DFT results

Holes in the valence band of InSiTe₃ (C2/m) was studied in HSE06 + SOC, where its absolute Seebeck coefficient S(T = 600 K) at doping level N = 1e+18 cm⁻³ equals 569 uV/K, its absolute Seebeck coefficient S(T = 600 K) at doping level N = 1e+19 cm⁻³ equals 375 uV/K, its absolute Seebeck coefficient S(T = 600 K) at doping level N = 1e+20 cm⁻³ equals 208 uV/K and its absolute Seebeck coefficient S(T = 600 K) at doping level N = 1e+21 cm⁻³ equals 84 uV/K.
Within HSE06 + SOC, conduction electrons in BaPtP₂O₈ (C2/m) is found to have an absolute Seebeck coefficient S(T = 600 K) at doping level N = 1e+18 cm⁻³ of -755 uV/K, an absolute Seebeck coefficient S(T = 600 K) at doping level N = 1e+19 cm⁻³ of -557 uV/K, an absolute Seebeck coefficient S(T = 600 K) at doping level N = 1e+20 cm⁻³ of -358 uV/K and an absolute Seebeck coefficient S(T = 600 K) at doping level N = 1e+21 cm⁻³ of -160 uV/K.
Electrons in Pb2PdBr6 (P21/c) was studied in HSE06 + SOC, where its absolute Seebeck coefficient S(T = 600 K) at doping level N = 1e+18 cm⁻³ equals -718 uV/K, its absolute Seebeck coefficient S(T = 600 K) at doping level N = 1e+19 cm⁻³ equals -520 uV/K, its absolute Seebeck coefficient S(T = 600 K) at doping level N = 1e+20 cm⁻³ equals -322 uV/K and its absolute Seebeck coefficient S(T = 600 K) at doping level N = 1e+21 cm⁻³ equals -124 uV/K.
Within HSE06 + SOC, holes in the valence band of Fe₄ThP₁₂ (Im-3) is found to have an absolute Seebeck coefficient S(T = 600 K) at doping level N = 1e+18 cm⁻³ of 418 uV/K, an absolute Seebeck coefficient S(T = 600 K) at doping level N = 1e+19 cm⁻³ of 228 uV/K and an absolute Seebeck coefficient S(T = 600 K) at doping level N = 1e+20 cm⁻³ of 83 uV/K.